Calculated properties

[PBE] vacancy-ordered double perovskite Cs2WCl6 [Fm-3m]: calculated VBM–CBM gap = 0.00 eV